Simulation summary

the gas-phase silylation Ni(tmeda)Cl2 + SiH2Cl2 → Ni(SiHCl2)(tmeda)Cl + HCl (tmeda: tetramethylethylenediamine) was studied in r2SCAN-D4//ωB97X-D3(BJ) (remark: not checked against measurements; spin-contaminated), where its activation enthalpy at 298 K (from separated reactants, singlet path) equals 80.8 kJ/mol.

the gas-phase ligand redistribution reaction SiH(CH3)2(N(CH3)2) + AlH3 → SiH2(CH3)(N(CH3)2) + AlH2(CH3) was studied in PW6B95-D3(BJ)//ωB97X-D3(BJ) (remark: not checked against measurements), where its activation enthalpy at 298 K (from separated reactants, singlet path) equals 41.3 kJ/mol.

the vapor-phase conversion of RhCl3 and SiH(CH3)3 into RhHCl2 and SiCl(CH3)3 by exchange of ligands was studied in PW6B95-D3(BJ)//ωB97X-D3(BJ) (remark: not checked against measurements; a ground state's spin is unsure), where its activation enthalpy at 298 K (from separated reactants, triplet path) equals -81.4 kJ/mol.

Within ωB97M-V//ωB97X-D3(BJ), the vapor-phase conversion of TiBr4 and GeH4 into TiHBr3 and GeH3Br by exchange of ligands (remark: not checked against measurements) is found to have an activation enthalpy at 298 K (from separated reactants, singlet path) of 136.0 kJ/mol.

the reaction of Ga(CH3)(OH)2 with H2O to form Ga(OH)3 and CH4 in the gas phase was studied in CCSD(T)//ωB97X-D3(BJ) (remark: the same calculation in ωB97M-V missed its lab check on activation energies; its basis overbinds saddles with such heavy atoms, so the barrier is probably too low), where its activation enthalpy at 298 K (from separated reactants, singlet path) equals 73.2 kJ/mol.

Within PW6B95-D3(BJ)//ωB97X-D3(BJ), the gas-phase protolysis TaH3Cp2 + CH3C(O)OH → TaH3(CH3C(O)O)Cp + CpH (remark: the same calculation in ωB97M-V missed its lab check on activation energies; part of the path wasn't followed, so the barrier may be higher) is found to have an activation enthalpy at 298 K (from separated reactants, singlet path) of 154.5 kJ/mol.

Within r2SCAN-D4//ωB97X-D3(BJ), the gas-phase protolysis SiH(N(CH3)2)(OCH3)2 + CH3OH → Si(N(CH3)2)(OCH3)3 + H2 (remark: the same calculation in ωB97M-V missed its lab check on activation energies) is found to have an activation enthalpy at 298 K (from separated reactants, singlet path) of 90.3 kJ/mol.

the gas-phase addition Mo((CH3)3CN)2Cl2 + HI → Mo((CH3)3CNH)((CH3)3CN)Cl2I was studied in PBE0-D3(BJ)//ωB97X-D3(BJ) (remark: not checked against measurements), where its activation enthalpy at 298 K (from separated reactants, singlet path) equals -7.3 kJ/mol.

the vapor-phase conversion of SnH3(CH3) and AlH3 into SnH4 and AlH2(CH3) by exchange of ligands was studied in r2SCAN-D4//ωB97X-D3(BJ) (remark: not checked against measurements), where its activation enthalpy at 298 K (from separated reactants, singlet path) equals 25.0 kJ/mol.

the gas-phase silylation BBr3 + SiHCl3 → BBr2SiCl3 + HBr was studied in r2SCAN-D4//ωB97X-D3(BJ) (remark: not checked against measurements), where its activation enthalpy at 298 K (from separated reactants, singlet path) equals 137.8 kJ/mol.

Within PW6B95-D3(BJ)//ωB97X-D3(BJ), the reaction of SiH2Cl2 with CH3C(O)OH to form SiH2ClOC(CH3)(O) and HCl in the gas phase (remark: the same calculation in ωB97M-V missed its lab check on activation energies) is found to have an activation enthalpy at 298 K (from separated reactants, singlet path) of 46.6 kJ/mol.

Within ωB97M-V//ωB97X-D3(BJ), the reaction of TiF4 with CH3SH to form Ti(CH3S)F3 and HF in the gas phase (remark: this method missed its lab check on activation energies; the saddle lies below the separated products) is found to have an activation enthalpy at 298 K (from separated reactants, singlet path) of 76.0 kJ/mol.

Within PW6B95-D3(BJ)//ωB97X-D3(BJ), the vapor-phase conversion of RuCl4 to Ru((CH3)3CNH)Cl3 by protonolysis with (CH3)3CNH2 (byproduct HCl) (remark: the same calculation in ωB97M-V missed its lab check on activation energies; a ground state's spin is unsure) is found to have an activation enthalpy at 298 K (from separated reactants, singlet path) of 24.3 kJ/mol.

Within CCSD(T)//ωB97X-D3(BJ), the gas-phase protolysis TiCl4 + CH3CH2OH → Ti(CH3CH2O)Cl3 + HCl (remark: the same calculation in ωB97M-V missed its lab check on activation energies; its basis overbinds saddles with such heavy atoms, so the barrier is probably too low) is found to have an activation enthalpy at 298 K (from separated reactants, singlet path) of 15.5 kJ/mol.

the vapor-phase conversion of PtF6 to Pt((CH3)3CNH)F5 by protonolysis with (CH3)3CNH2 (byproduct HF) was studied in ωB97M-V//ωB97X-D3(BJ) (remark: this method missed its lab check on activation energies; strong spin-orbit coupling is left out), where its activation enthalpy at 298 K (from separated reactants, triplet path) equals -105.8 kJ/mol.

the homogeneous gas-phase silylation step RuOF4 + SiH2Cl2 → RuO(SiHCl2)F3 + HF was studied in PW6B95-D3(BJ)//ωB97X-D3(BJ) (remark: not checked against measurements), where its activation enthalpy at 298 K (from separated reactants, singlet path) equals 124.1 kJ/mol.

Within PW6B95-D3(BJ)//ωB97X-D3(BJ), the gas-phase abstraction Ti(N(CH3)2)2Cl2 + NH2 → Ti(CH3NCH2)(N(CH3)2)Cl2 + NH3 (remark: the same calculation in ωB97M-V missed its lab check on activation energies) is found to have an activation enthalpy at 298 K (from separated reactants, doublet path) of -7.1 kJ/mol.

Within PW6B95-D3(BJ)//ωB97X-D3(BJ), the gas-phase silylation Co(Me-amd)2 + Si2H6 → Co(Me-amd)(SiH3) + SiH3N(C(CH3)(NCH3))(CH3) (Me-amd: N,N'-dimethylacetamidinate) (remark: not checked against measurements; the saddle lies below the separated products) is found to have an activation enthalpy at 298 K (from separated reactants, quartet path) of 18.7 kJ/mol.

the reaction of WCl6 with CH3CH2OH to form W(CH3CH2O)Cl5 and HCl in the gas phase was studied in PW6B95-D3(BJ)//ωB97X-D3(BJ) (ωB97X-V for some structures) (remark: the same calculation in ωB97M-V missed its lab check on activation energies; part of the path wasn't followed, so the barrier may be higher), where its activation enthalpy at 298 K (from separated reactants, singlet path) equals 65.9 kJ/mol.

Within PBE0-D3(BJ)//ωB97X-D3(BJ), the gas-phase abstraction Rh(C2H4)2(acac) + O → Rh(CH3C(O)CHC(CH2)O)(C2H4)2 + OH (acac: acetylacetonate) (remark: the same calculation in ωB97M-V missed its lab check on activation energies) is found to have an activation enthalpy at 298 K (from separated reactants, triplet path) of -3.5 kJ/mol.

the reaction of SiHCl2I with HI to form SiCl2I2 and H2 in the gas phase was studied in ωB97M-V//ωB97X-D3(BJ) (remark: this method missed its lab check on activation energies), where its activation enthalpy at 298 K (from separated reactants, singlet path) equals 183.7 kJ/mol.

the gas-phase reaction Si(CH3)2(N(CH3)2)(OH) + H2O = Si(CH3)(N(CH3)2)(OH)2 + CH4 was studied in CCSD(T)//ωB97X-D3(BJ) (remark: the same calculation in ωB97M-V missed its lab check on activation energies), where its activation enthalpy at 298 K (from separated reactants, singlet path) equals 178.8 kJ/mol.

the gas-phase protolysis Ni(CH2CHCH2)Cp + (CH3)3CNH2 → Ni((CH3)3CNH)Cp + CH3CHCH2 was studied in PW6B95-D3(BJ)//ωB97X-D3(BJ) (remark: the same calculation in ωB97M-V missed its lab check on activation energies), where its activation enthalpy at 298 K (from separated reactants, singlet path) equals 78.5 kJ/mol.

Within PBE0-D3(BJ)//ωB97X-D3(BJ), the gas-phase reaction HfCp2Cl2 + cyclo[CH2SiH2CH2SiH2] → Hf(CH2SiH2CH2SiH2Cl)Cp2Cl (second reactant: a molecular model of a carbosilane ring of two Si; surface modeled: a low-k organosilicate) (remark: not checked against measurements; another of the model's groups binds in the highest saddle, which may lie too low) is found to have an activation enthalpy at 298 K (from separated reactants, singlet path) of 120.4 kJ/mol.

Within ωB97M-V//ωB97X-D3(BJ), the gas-phase oxidative addition Rh(EtCp) + H2O → RhH(EtCp)(OH) (remark: this method missed its lab check on activation energies) is found to have an activation enthalpy at 298 K (from separated reactants, singlet path) of 32.4 kJ/mol.

the reaction of BCl2OCH3 with CH3OH to form BCl(OCH3)2 and HCl in the gas phase was studied in CCSD(T)//ωB97X-D3(BJ) (remark: the same calculation in ωB97M-V missed its lab check on activation energies), where its activation enthalpy at 298 K (from separated reactants, singlet path) equals 23.8 kJ/mol.

Within PBE0-D3(BJ)//ωB97X-D3(BJ), the gas-phase reaction Cu(C5H7O2)2 + Cl → Cu(CH3C(O)CHC(CH2)O)(C5H7O2) + HCl (acac: acetylacetonate) (remark: the same calculation in ωB97M-V missed its lab check on activation energies) is found to have an activation enthalpy at 298 K (from separated reactants, triplet path) of -36.4 kJ/mol.

the vapor-phase conversion of TaI5 to Ta(CH3CH(CH3)O)I4 by protonolysis with CH3CH(CH3)OH (byproduct HI) was studied in PBE0-D3(BJ)//ωB97X-D3(BJ) (remark: the same calculation in ωB97M-V missed its lab check on activation energies), where its activation enthalpy at 298 K (from separated reactants, singlet path) equals -14.6 kJ/mol.

the gas-phase reaction Sb(N(CH3)2)3 + AlH3 → SbH(N(CH3)2)2 + AlH2(N(CH3)2) was studied in PW6B95-D3(BJ)//ωB97X-D3(BJ) (remark: not checked against measurements; the saddle lies below the separated products), where its activation enthalpy at 298 K (from separated reactants, singlet path) equals -94.5 kJ/mol.

Within PBE0-D3(BJ)//ωB97X-D3(BJ), the gas-phase ligand exchange TiHCpCl2 + SiH4 → TiH2CpCl + SiH3Cl (remark: not checked against measurements; the saddle lies below the separated products) is found to have an activation enthalpy at 298 K (from separated reactants, singlet path) of 75.5 kJ/mol.

the gas-phase insertion WH2Cp2 + SiHCl → WH(SiH2Cl)Cp2 was studied in ωB97M-V//ωB97X-D3(BJ) (remark: this method missed its lab check on activation energies), where its activation enthalpy at 298 K (from separated reactants, singlet path) equals -19.7 kJ/mol.

the gas-phase protolysis WH2Cp2 + CH3C(O)OH → WH(CH3C(O)O)Cp2 + H2 was studied in PBE0-D3(BJ)//ωB97X-D3(BJ) (remark: the same calculation in ωB97M-V missed its lab check on activation energies), where its activation enthalpy at 298 K (from separated reactants, singlet path) equals 159.4 kJ/mol.